Crystal, Symmetry, Case, Theory, Result, experiment
CoLa2O4, "I4/mmm, tetragonal", "ion: O, by: vacancy, directions: 1", "HSE06 (on a learned potential's structures, which DFT didn't relax again where its forces were small, with any size correction from that potential's own relaxations, and in HSE06's lattice)", "migration barrier for O by vacancies along the easiest path, by HSE06 0.44 eV", -
PtPd2S, "Cmcm, orthorhombic", -, r²SCAN, density 11.42 g/cm³; energy above competing phases 40 meV/atom; cohesive energy 4.45 eV/atom; states at Fermi level 0.34 per eV per atom, -
Mo5Ti11N15, "I4mm, tetragonal", -, r²SCAN, density 6.63 g/cm³; energy above competing phases 34 meV/atom; cohesive energy 6.37 eV/atom; states at Fermi level 0.40 per eV per atom, -
Ni3P, Pnma, -, r²SCAN+rVV10, energy of formation -0.4 eV per atom, Ni3P (I-4): formation enthalpy -50.2 kcal/mol (298 K)
Hf3N4H2, "R-3m, rhombohedral", -, r²SCAN, surface energy of the lowest termination of the easiest face 0.10 J/m²; work function of the lowest termination of the easiest face 1.91 eV, -
SnIr3Zr2ScTe2, "Cm, monoclinic", -, r²SCAN+rVV10, volume 21 Å³ per atom, -
Ba2As2O7, Pnma, -, HSE06, theoretical least direct gap 5.67 eV; density 4.48 g/cm³; energy above competing phases -19 meV/atom, -
Pd29Se4, "P-42m, tetragonal", -, r²SCAN, shear modulus 27 GPa; Young's modulus 75 GPa, -